Task: estimate the r²SCAN result for the (110) surface of La3CuO6 [P2/m] (ending in O over O and LaO, from the bulk band edges).
Answer: ionisation energy 5.6 eV

Task: estimate the HSE06 result for RuP3(100) surface [P-1, no. 2] (outermost layer P, subsurface 2 P, from the bulk band edges).
Answer: ionisation energy 5.7 eV

Task: estimate the HSE06 result for a (0001)-oriented surface of calcium magnesium nitride (CaMg2N2) [P-3m1, no. 164] (outermost layer Mg, subsurface N, from the bulk band edges).
Answer: ionisation energy 3.4 eV

Task: estimate the r2SCAN+rVV10 result for SrAgBiSe3(001) surface [P21/m, no. 11] (outermost layer Se, subsurface BiSe, from the bulk band edges).
Answer: ionisation energy 5.5 eV

Q: What does HSE06 give for Mn(OH)Cl(101) surface [Pnma, no. 62] (outermost layer Cl, subsurface Cl and H, from the bulk band edges)?
A: The ionisation energy is 7.3 eV.

Task: estimate the HSE06 result for Ca4N2S(001) surface [Cmcm, no. 63] (outermost layer CaS, subsurface Ca, from the bulk band edges).
Answer: ionisation energy 3.1 eV

Task: estimate the HSE06 result for mullite-type Al8O5(BO4)(BO3)3(100) surface (outermost layer O (out of 3 O), subsurface O (out of AlO5), a half layer of Al, O, AlO4 (out of AlO5), 2 O (out of 3 O) and B, from the bulk band edges).
Answer: ionisation energy 9.7 eV

Task: estimate the r²SCAN result for scheelite-type gadolinium vanadate(001) surface (outermost layer 2 O, subsurface GdV, from the bulk band edges).
Answer: ionisation energy 7.5 eV